First-principles data

A neutral Rh vacancy in Rh4Zn2SnSi (space group P4/mmm) (32-atom cell, from the pure elements) was studied in rev-vdW-DF2 (remark: doubtful: it includes the strain energy of another functional's geometry), where its formation energy E_f equals 1.3 eV. A neutral Sc-on-Ag antisite in ScPtAg (space group P4/nmm) (24-atom cell, from the pure elements) was studied in DFT (r2SCAN), where its formation energy E_f equals 0.4 eV. Within r2SCAN+rVV10, Pd_In[0] in In1 Pd2 Rh1 Sc4 (space group R-3m) (32-atom cell, from the pure elements) is found to have a formation energy E_f of -0.6 eV. Li_i[0] in Ge5 Si1 (space group R32) (48-atom cell, Ge-rich) was studied in DFT (r2SCAN), where its formation energy E_f equals 0.3 eV. A neutral H interstitial in BaRh2Zn (space group R3m) (32-atom cell, from the pure elements) was studied in r2SCAN+SOC (remark: doubtful: it includes the strain energy of another functional's geometry), where its formation energy E_f equals -0.5 eV. Within DFT (r2SCAN), a neutral potassium-on-rubidium antisite defect in RbKMg2Bi2 (space group P4mm) (vs. pure elements, 24 atoms/cell) is found to have a formation energy E_f of 0.0 eV. V_In[0] (site 1 of 2) in Au12 Cr1 In3 (space group P4/mmm) (32-atom cell, from the pure elements) was studied in DFT (r2SCAN), where its formation energy E_f equals 0.7 eV. V_Pd[0] (site 1 of 4) in Hf1 Pd9 Sn2 (space group P4/mmm) (24-atom cell, from the pure elements) was studied in DFT (r2SCAN), where its formation energy E_f equals 2.2 eV.